a free-standing (001) film of 6 cation layers cut from tetragonal (P42/nmc) ZrO2, indexed on a 3.6 × 3.6 × 5.2 Å cell, with 4 H2O taken up on each face per 26 Å² cell | LDA on r2SCAN+rVV10 geometries (remark: not checked against measurements; it may have no barrier to the lower form; only metastable) | formation energy relative to monoclinic P21/c bulk and gas-phase H2O at 0 K: -420.0 meV per cation